DFT results

| Crystal | Space group | Case | Method | Result |
|---|---|---|---|---|
| FeBrCl | - | nanosheet, cell parameters taken from CuBrCl | PBEsol | lowest optical phonon at the zone centre (negative if imaginary) -67.68 cm⁻¹ |
| trigonal VReS3Se | No. 156 | - | PBE+D3(BJ) | energy of formation -0.64 eV/atom |